Q: What does PET-MAD-S 1.6+D3(BJ) (machine-learned potential) give for In₆P₄SbAs [Cm]?
A: The polycrystalline longitudinal sound velocity is 4.317 km/s, the transverse sound velocity vt of the polycrystalline aggregate is 2.271 km/s and the Debye temperature (elastic) is 251.5 K.

Task: estimate the r²SCAN result for SnAlRu₂ [P4/mmm].
Answer: polycrystalline longitudinal sound velocity 6.191 km/s, transverse sound velocity vt of the polycrystalline aggregate 3.476 km/s and Debye temperature (elastic) 468.3 K

Task: estimate the GGA-PBEsol result for AgYCaSrSe₄ [P2/m].
Answer: polycrystalline longitudinal sound velocity 4.208 km/s, transverse sound velocity vt of the polycrystalline aggregate 2.245 km/s and Debye temperature (elastic) 254.4 K

Q: What does GGA-PBEsol give for Ac₄Se₃STe₂ [Cm]?
A: The polycrystalline longitudinal sound velocity is 3.269 km/s, the transverse sound velocity vt of the polycrystalline aggregate is 1.662 km/s and the Debye temperature (elastic) is 171.4 K.

Task: estimate the PET-OMat-S (machine-learned potential) result for InRu₂Zr [Fm3̄m].
Answer: polycrystalline longitudinal sound velocity 5.178 km/s, transverse sound velocity vt of the polycrystalline aggregate 2.700 km/s and Debye temperature (elastic) 349.2 K